First-principles data

| crystal | space group | system | method | result |
|---|---|---|---|---|
| magnesite (magnesium carbonate) | R-3c, no. 167 | +0.8% biaxial strain in the (10-10) plane | DFT (LDA) | calculated minimum direct energy gap 5.682 eV |
| Al3GaN4 | I-42m, no. 121 | - | DFT-PBEsol | unit cell dimension a 4.407 Å; c-axis length 8.811 Å; ρ 4.012 g/cm3; mean nearest-neighbor separation 1.900 Å; shortest center-to-vertex distance in the N coordination polyhedron 1.891 Å; maximum first-shell bond length around nitrogen 1.953 Å |
| hafnium(IV) sulfide | P21/c, no. 14 | - | DFT-PBEsol | S-site bond distance averaged over the first neighbor shell 2.576 Å |
| zincblende boron monophosphide | - | at 5 GPa | GFN1-xTB (tight binding) | harmonic mean of the directional hole effective masses 0.241 m0 |